Computed values

Formula; Symmetry; Method; Result
La₂Y₂Rh₃; I2₁3, no. 199; r2SCAN meta-GGA; "superconducting pairing gap 0.19 meV; superconducting gap spread 20 %; London penetration depth λ_L 100 nm; superconducting coherence length 210 nm; renormalized Sommerfeld coefficient γ_0(1 + λ_ep) 15 mJ/(K² mol of formula units); density of states at the Fermi level for both spins 0.57 per eV per atom"
zircon ScVO₄; -; r2SCAN meta-GGA; "phonon cutoff frequency 986 cm-1; highest longitudinal-optic mode frequency at the Brillouin zone centre 975 cm-1; mean phonon frequency 400 cm-1; Debye temperature Θ_D based on the mean phonon frequency ⟨ω⟩ 768 K; largest frequency gap in the phonon band structure 264 cm-1; zero-point vibrational energy 74.4 meV per atom"